PBE predicts that Co3NiSi4 (space group R3, #146) (at 4 GPa) has an average DOS within approximately ±0.2 eV of the Fermi level of 0.395 states/eV per atom.
PBE+D3(BJ) predicts that WMoP2I2 (space group P-6m2, #187) has an average DOS within approximately ±0.2 eV of the Fermi level of 0.567 states/eV per atom.
PBE predicts that PtNiGeSi (space group P4mm, #99) has an average DOS within approximately ±0.2 eV of the Fermi level of 0.287 states/eV per atom and an average vF of 5.968 10⁵ m/s.
PBE gives Mg2FeB6 (space group C2/m, #12) an average DOS within approximately ±0.2 eV of the Fermi level of 0.309 states/eV per atom, a spin polarisation of the electronic states near the Fermi level of -19.36 % and a max. atomic spin moment ms of 2.140 Bohr magnetons.
PBEsol gives Zr2Al (space group I4/mcm, #140) (+0.5% biaxial strain in the (001) plane) an average DOS within approximately ±0.2 eV of the Fermi level of 1.101 states/eV per atom, an E_strained − E_unstrained of 0.564 meV atom⁻¹ and a mean in-plane stress σ∥ (positive = tensile) of 0.497 GPa.
PBEsol gives TaGe (space group P6_3/mmc, #194) an average DOS within approximately ±0.2 eV of the Fermi level of 0.802 states/eV per atom and an average vF of 4.056 10⁵ m/s.
PBEsol predicts that orthorhombic Cu2GeSe3 (space group Imm2) has an average DOS within approximately ±0.2 eV of the Fermi level of 0.153 states/eV per atom.
PBEsol gives Ru9Rh (space group P-6m2) (-3% biaxial strain in the (0001) plane) an average DOS within approximately ±0.2 eV of the Fermi level of 0.778 states/eV per atom, an E_strained − E_unstrained of 61.12 meV atom⁻¹ and a mean in-plane stress σ∥ (positive = tensile) of -26.01 GPa.
r2SCAN predicts that Nb6CoCu (space group Pm-3, #200) (-1.6% uniaxial strain along [001]) has an average DOS within approximately ±0.2 eV of the Fermi level of 0.864 states/eV per atom, an E_strained − E_unstrained of 4.473 meV atom⁻¹ and a uniaxial normal stress (compression negative) of -5.430 GPa.
LDA predicts that Hf2NbCr2N5 (space group R3m, #160) (-3% biaxial strain in the (0001) plane) (remark: doubtful) has an average DOS within approximately ±0.2 eV of the Fermi level of 0.559 states/eV per atom, a spin polarisation of the electronic states near the Fermi level of 35.97 % and an E_strained − E_unstrained of 28.57 meV atom⁻¹.
PBE gives zirconium monosilicide (space group Fm-3m, #225) an average DOS within approximately ±0.2 eV of the Fermi level of 0.251 states/eV per atom, an average vF of 4.396 10⁵ m/s, a shear modulus (VRH average) of 46.29 GPa, a Young's modulus E in the Hill approximation of 122.3 GPa, an elastic stiffness c11 of 269.6 GPa and an elastic stiffness c12 of 36.55 GPa.
PBEsol gives LaNi2ZnSi (space group I4mm, #107) an average DOS within approximately ±0.2 eV of the Fermi level of 0.845 states/eV per atom.
r2SCAN gives WSnSe2Te2 (space group P3m1, #156) an average DOS within approximately ±0.2 eV of the Fermi level of 0.331 states/eV per atom.
SCAN gives YbCrMnBi2 (space group P3m1, #156) (remark: 4f moments left out) an average DOS within approximately ±0.2 eV of the Fermi level of 0.423 states/eV per atom, a spin polarisation of the electronic states near the Fermi level of -51.00 % and a max. atomic spin moment ms of 4.188 Bohr magnetons.
r2SCAN gives ordered Hf0.5Zr0.5C (space group P4/mmm, #123) an average DOS within approximately ±0.2 eV of the Fermi level of 0.120 states/eV per atom, a shear modulus (VRH average) of 183.8 GPa, a Young's modulus E in the Hill approximation of 439.7 GPa, an elastic stiffness c11 of 482.9 GPa, an elastic stiffness c12 of 130.3 GPa and an elastic stiffness c13 of 110.7 GPa.
PW91 gives Hf2ZrNb2N5 (space group R-3m, #166) (+2% biaxial strain in the (0001) plane) an average DOS within approximately ±0.2 eV of the Fermi level of 0.426 states/eV per atom.